First-principles data

[HSE06 at r2SCAN's lattice] m-zirconia, carbon-yttrium pair (CO–YZr), charge state +2, 3-fold coordinated O site, C1 symmetry: mean separation of the defect's carbon atom from 2 neighbouring oxygen atoms = 1.379 Å